free-standing (100) slab of tetragonal (P42/nmc) HfO₂ with 12 cation layers, indexed on a 3.6 × 3.6 × 5.2 Å cell, bare by r2SCAN+rVV10 (remark: not checked against measurements) → bulk energy of the parent phase with respect to monoclinic P21/c bulk 127.8 meV per cation